Computed values

organosilicate glass (SiCOH) with CH3/Si = 1 (Si22C22O33H66 model), reaction Si-CH3 + HF → Si-F + CH4 of one molecule with one Si-CH3 bond, in the product state for a single 1.85 Å bond selected for its low transition-state energy, attacked Si coordinated by 2 O and 2 C, leaving C by 3 H and 1 Si at 111°, 111° and 113° to that bond
functional: r2SCAN+rVV10
remark: the glass is a bond-switching model
interatomic distance from the attacked Si center to the F of the reacting molecule: 1.60 Å

porous organosilica glass (SiCOH) with Me/Si = 2/3 (simulation cell: Si27C18O45H54), reaction Si-CH3 + HF → Si-F + CH4 of one molecule with one Si-CH3 bond, at one 1.84 Å bond picked for a low transition state, with the attacked Si bonded to O at 1.62, O at 1.62, O at 1.63 and C at 1.84 Å, and the leaving C to H at 1.09, H at 1.09, H at 1.10 and Si at 1.84 Å at angles of 110°, 111° and 111° to the bond, in the product
functional: r2SCAN+rVV10
remark: the glass is a bond-switching model
interatomic distance from the attacked Si center to the F of the reacting molecule: 1.59 Å